DFT-PBEsol predicts that a (101)-oriented MgZr$_3$Co$_2$ surface (P4/mmm, No. 123) (film 8.8 angstroms in thickness) has an average nearest-neighbour interatomic distance of 2.640 Å, a slab thickness between the outermost nuclei of 7.321 Å and a shortest interatomic distance of 2.481 Å.
r2SCAN+rVV10 gives a free-standing 2D crystal of cobalt monoselenide (R$\bar{3}$m, No. 166) (1 monolayer) an average nearest-neighbour interatomic distance of 2.263 Å, a separation of the outermost nuclei along the surface normal of 3.047 Å and a lattice constant a of 3.689 Å.
hybrid DFT (HSE06) gives a (110)-oriented cubic elpasolite Cs$_2$KInCl$_6$ surface (film 11.5 angstroms in thickness) an average nearest-neighbour interatomic distance of 2.797 Å, a slab thickness between the outermost nuclei of 11.05 Å and a shortest interatomic distance of 2.448 Å.
DFT (r2SCAN) predicts that the (001) surface of In2Se (Cmcm) (6.0 Å film) has an average nearest-neighbour interatomic distance of 2.826 Å, a slab thickness between the outermost nuclei of 3.076 Å and a shortest interatomic distance of 2.782 Å.